First-principles data

ordered In0.5Ga0.5P [P3m1, #156]
functional: GFN1-xTB (tight binding)
lowest optical phonon at the zone centre (negative if imaginary): 54.41 cm⁻¹